Simulation summary

CuBi2AgO2Se2 (P-4m2); HSE06 + SOC; undoped conductivity over relaxation time (600 K) 0.0023 ×10¹⁸ per Ω m s; undoped conductivity over relaxation time (900 K) 0.067 ×10¹⁸ per Ω m s
ordered Hg0.2Cd0.8Te (R3m); r2SCAN + SOC (remark: The undoped crystal's own electrons and holes change the coefficient by 10 μV/K or more up to 10¹⁸ per cm³ at 600 K and up to 10¹⁹ at 900 K, and the second set's often at heavier doping and lower temperature too. Those values, of which some even have their sign reversed, hang on the gap, and on giving electrons and holes the same relaxation time. r2SCAN usually makes a gap too narrow. HSE06 gives these bands a gap of 0.75 eV); undoped conductivity over relaxation time (a, 300 K) 0.00042 ×10¹⁸ per Ω m s; undoped conductivity over relaxation time (a, 600 K) 0.056 ×10¹⁸ per Ω m s; undoped conductivity over relaxation time (a, 900 K) 0.35 ×10¹⁸ per Ω m s
Ba4In6O13 (Iba2); HSE06 + SOC; undoped conductivity over relaxation time (a, 900 K) 0.00019 ×10¹⁸ per Ω m s; undoped conductivity over relaxation time (b, 900 K) 0.00010 ×10¹⁸ per Ω m s; undoped conductivity over relaxation time (c, 900 K) 0.00021 ×10¹⁸ per Ω m s
Ca2Sb (I4/mmm); r2SCAN + SOC (remark: The undoped crystal's own electrons and holes change the coefficient by 10 μV/K or more up to 10²⁰ per cm³ at 300 K, up to 10²¹ at 600 K and up to 10²¹ at 900 K, and the second set's often at heavier doping and lower temperature too. Those values, of which some even have their sign reversed, hang on the gap, and on giving electrons and holes the same relaxation time. r2SCAN usually makes a gap too narrow. HSE06 gives these bands a gap of 0.43 eV); undoped conductivity over relaxation time (a, 300 K) 1.1 ×10¹⁸ per Ω m s; undoped conductivity over relaxation time (a, 600 K) 5.6 ×10¹⁸ per Ω m s; undoped conductivity over relaxation time (a, 900 K) 11 ×10¹⁸ per Ω m s; undoped conductivity over relaxation time (c, 300 K) 0.28 ×10¹⁸ per Ω m s; undoped conductivity over relaxation time (c, 600 K) 0.96 ×10¹⁸ per Ω m s; undoped conductivity over relaxation time (c, 900 K) 1.5 ×10¹⁸ per Ω m s
In3AsTeSe2 (Cm); HSE06 + SOC; undoped conductivity over relaxation time (600 K) 9.6e-05 ×10¹⁸ per Ω m s; undoped conductivity over relaxation time (900 K) 0.0063 ×10¹⁸ per Ω m s
chalcopyrite SnMgP2; r2SCAN + SOC; undoped conductivity over relaxation time (a, 900 K) 0.00011 ×10¹⁸ per Ω m s; undoped conductivity over relaxation time (c, 900 K) 0.00011 ×10¹⁸ per Ω m s
PbS3 (P2_1/m); r2SCAN + SOC (remark: The undoped crystal's own electrons and holes change the coefficient by 10 μV/K or more up to 10¹⁸ per cm³ at 600 K and up to 10¹⁹ at 900 K, and the second set's often at heavier doping and lower temperature too. Those values hang on the gap, and on giving electrons and holes the same relaxation time. r2SCAN usually makes a gap too narrow. HSE06 gives these bands a gap of 0.60 eV); undoped conductivity over relaxation time (best conducting, 300 K) 0.0021 ×10¹⁸ per Ω m s; undoped conductivity over relaxation time (best conducting, 600 K) 0.20 ×10¹⁸ per Ω m s; undoped conductivity over relaxation time (best conducting, 900 K) 1.1 ×10¹⁸ per Ω m s; undoped conductivity over relaxation time (second, 300 K) 0.0012 ×10¹⁸ per Ω m s; undoped conductivity over relaxation time (second, 600 K) 0.12 ×10¹⁸ per Ω m s; undoped conductivity over relaxation time (second, 900 K) 0.74 ×10¹⁸ per Ω m s
CaSr2BN3 (P4/mmm); HSE06 + SOC; undoped conductivity over relaxation time (900 K) 0.00021 ×10¹⁸ per Ω m s
TiLaAsO2 (Cmcm); HSE06 + SOC; undoped conductivity over relaxation time (a, 300 K) 1.2 ×10¹⁸ per Ω m s; undoped conductivity over relaxation time (a, 600 K) 4.6 ×10¹⁸ per Ω m s; undoped conductivity over relaxation time (a, 900 K) 9.6 ×10¹⁸ per Ω m s; undoped conductivity over relaxation time (b, 300 K) 0.043 ×10¹⁸ per Ω m s; undoped conductivity over relaxation time (b, 600 K) 0.13 ×10¹⁸ per Ω m s; undoped conductivity over relaxation time (b, 900 K) 0.22 ×10¹⁸ per Ω m s
Bi2Sr2Ba2S (I4/mmm); r2SCAN + SOC (remark: The undoped crystal's own electrons and holes change the coefficient by 10 μV/K or more up to 10¹⁸ per cm³ at 600 K and up to 10¹⁹ at 900 K, and the second set's often at heavier doping and lower temperature too. Those values hang on the gap, and on giving electrons and holes the same relaxation time. r2SCAN usually makes a gap too narrow. HSE06 gives these bands a gap of 0.60 eV); undoped conductivity over relaxation time (300 K) 0.00013 ×10¹⁸ per Ω m s; undoped conductivity over relaxation time (600 K) 0.036 ×10¹⁸ per Ω m s; undoped conductivity over relaxation time (900 K) 0.30 ×10¹⁸ per Ω m s
Sb2TeS5 (Cmcm); r2SCAN + SOC (remark: The undoped crystal's own electrons and holes change the coefficient by 10 μV/K or more up to 10¹⁹ per cm³ at 600 K and up to 10²⁰ at 900 K, and the second set's often at heavier doping and lower temperature too. Those values, of which some even have their sign reversed, hang on the gap, and on giving electrons and holes the same relaxation time. r2SCAN usually makes a gap too narrow. HSE06 gives these bands a gap of 0.65 eV); undoped conductivity over relaxation time (c, 300 K) 0.00039 ×10¹⁸ per Ω m s; undoped conductivity over relaxation time (c, 600 K) 0.054 ×10¹⁸ per Ω m s; undoped conductivity over relaxation time (c, 900 K) 0.30 ×10¹⁸ per Ω m s
NiScSi3 (Cmmm); r2SCAN + SOC (remark: The undoped crystal's own electrons and holes change the coefficient by 10 μV/K or more up to 10²¹ per cm³ at 300 K, up to 10²¹ at 600 K and up to 10²¹ at 900 K, and the second set's often at heavier doping and lower temperature too. Those values hang on the overlap, and on giving electrons and holes the same relaxation time); undoped conductivity over relaxation time (a, 300 K) 470 ×10¹⁸ per Ω m s; undoped conductivity over relaxation time (a, 600 K) 470 ×10¹⁸ per Ω m s; undoped conductivity over relaxation time (a, 900 K) 470 ×10¹⁸ per Ω m s; undoped conductivity over relaxation time (b, 300 K) 140 ×10¹⁸ per Ω m s; undoped conductivity over relaxation time (b, 600 K) 130 ×10¹⁸ per Ω m s; undoped conductivity over relaxation time (b, 900 K) 130 ×10¹⁸ per Ω m s